## AgHg2BSe4 (Pmn21)
DFT (PBEsol) results
elastic Debye temperature θD: 186.4 K

## Ba2Ag2SO3 (Fmmm)
MACE-MPA-0 (machine-learned potential) results
elastic Debye temperature θD: 273.9 K

## B3AlN3As (No. 8)
hybrid DFT (HSE06) results
elastic Debye temperature θD: 1051 K

## KNa2As (No. 59)
HSE03 results
elastic Debye temperature θD: 227.1 K

## BaMgSbH (P3m1)
DFT (PBEsol) results
elastic Debye temperature θD: 261.4 K

## LiAgCaPbBr6 (No. 146)
MACE-MPA-0 (machine-learned potential) results
elastic Debye temperature θD: 121.0 K

## ScAg2Sb (No. 123)
DFT (PBEsol) results
elastic Debye temperature θD: 259.8 K

## GaB3N3As (No. 156)
DFT (PBEsol) results
elastic Debye temperature θD: 756.1 K